Calculated properties

Calculations on triclinic V2Cu2CaO8 [P-1] with r2SCAN+U yield a density of 3.94 g/cm³ and an energy above the convex hull of competing phases of 46 meV atom⁻¹.